Calculations on Bi$_{3}$Sb$_{3}$Te$_{8}$ (C2/m, no. 12) with WC (remark: doubtful: it includes the strain energy of another functional's geometry) yield an energy of mixing ΔE$_{mix}$ (reference states: Bi$_{3}$Te$_{4}$ and Sb$_{3}$Te$_{4}$, both in space group Cmmm) of -5.613 meV/atom.